Calculated properties

a-La29Al5.9Zr2.3Hf2O60.9 was studied in r2SCAN+rVV10 (remark: a learned potential made the glass; this method failed its lab check; its conductivities tend to be low), where its Allen–Feldman κ at 100 K equals 0.422 W/(m·K), its Allen–Feldman κ at 150 K equals 0.558 W/(m·K), its Allen–Feldman κ at 200 K equals 0.646 W/(m·K), its Allen–Feldman κ at 250 K equals 0.704 W/(m·K), its Allen–Feldman κ at 400 K equals 0.788 W/(m·K) and its Allen–Feldman κ at 500 K equals 0.812 W/(m·K).